DFT results

Calculations on diffusion of interstitial Au in α-quartz GeO₂ (path: the lowest for long-range travel along one line, charge +1) with HSE06 (remark: a rival form or path lies close; not checked against measurements) yield a pressure derivative of the migration barrier, dE_m/dP of 4.0 Å³, a strain derivative of the migration barrier for biaxial strain in the (001) plane (tensile positive) of -21 meV/%, a lower limit over orientations of the slope of hopping barrier versus tensile strain, uniaxial loading along [100] of -47 meV/% and a maximum strain derivative of the migration barrier over orientations, uniaxial stress along [100] (tensile strain positive) of 24 meV/%.
Calculations on diffusion of interstitial N in cubic Sc₂O₃ in Ia-3 (path: the lowest for long-range travel, charge +3) with HSE06 (remark: a rival form or path lies close; not checked against measurements) yield a pressure derivative of the migration barrier, dE_m/dP of -2.7 Å³, a lowest slope of migration energy vs. tensile biaxial strain in the (001) plane among hop orientations of 22 meV/%, a maximum ∂E_m/∂ε_biax over orientations, (001) plane, tensile strain positive of 46 meV/%, a lower limit over orientations of the slope of hopping barrier versus tensile strain, uniaxial loading along [110] of -40 meV/% and a maximum strain derivative of the migration barrier over orientations, uniaxial stress along [110] (tensile strain positive) of 67 meV/%.